Simulation summary

| Formula | Case | Functional | Remark | Result |
|---|---|---|---|---|
| vacancy-compensated Be-doped wurtzite GaN (Be on 12.5% of cation sites, vacancies on 4.17% of N sites) | stress-free, one quasi-random Ga42Be6N46 cell, lowest unconstrained path found for polarization reversal in 48 formula units | HSE06 on r2SCAN+rVV10 geometries | - | calculated band gap E<sub>g</sub> (at the transition state) 2.54 eV |
| α-cristobalite SiO<sub>2</sub>(101) terminated by 4.9 non-geminal single silanol groups per nm² | reaction O-Mg(C5H5)* + H2O + H2O → O-Mg(OH)* + CpH + H2O (co-reactant's ligand exchange; following O-H* + MgCp2 → O-Mg(C5H5)* + CpH; the grafted Mg is bonded to one O and one OH of the surface), 1.63 nm² cell | transition-state theory on r2SCAN+rVV10 | this method missed its lab check on barriers; the products lie above the transition state | log10 of the rate constant in s⁻¹ from the adsorbed state at 100 °C -1.7; log10 of the rate constant in s⁻¹ from the adsorbed state at 200 °C 1.2; log10 of the rate constant in s⁻¹ from the adsorbed state at 300 °C 3.2; log10 of the rate constant in s⁻¹ from the adsorbed state at 400 °C 4.5 |